DFT results

α-cristobalite SiO2(101) with 4.9 single silanols per nm², reaction O-WCl4* + H2S → O-WCl3(SH)* + HCl (co-reactant's ligand exchange; following O-H* + WCl5 → O-WCl4* + HCl; the grafted W is bonded to one O and one OH of the surface), 1.63 nm² cell | r²SCAN+rVV10 (remark: the saddle may be that of another motion) | lower bound on the magnitude of the imaginary frequency at the transition state 97 cm-1
clean InP(110) surface, etch step *In + *PH2 + HF(g) → *In-F + PH3(g) (HF turning PH2 into PH3; once the site has reacted with 2 HF), cell area 1.47 nm² | r²SCAN+rVV10 (remark: the saddle covers only a later part of the step; so low a frequency is only rough) | transition-state imaginary frequency ν‡ (lower limit) 97 cm-1
Ge(111) with a monolayer of H (one on each outermost Ge atom), etch step (*Ge)SiH3 + H2O(g) → *GeH + SiH3(OH)(g) (H2O breaking the last Si-Ge back bond), cell area 1.25 nm² | r²SCAN+rVV10 (remark: so low a frequency is only rough) | transition-state imaginary frequency ν‡ (lower limit) 171 cm-1
bare InAs(110), etch step Br2(g) → Br (on 1 As) + Br (on 1 In) (Br2 breaking its Br-Br bond), 1.57 nm² cell | r²SCAN+rVV10 (remark: the saddle may be that of another motion; so low a frequency is only rough) | transition-state imaginary frequency ν‡ (lower limit) 37 cm-1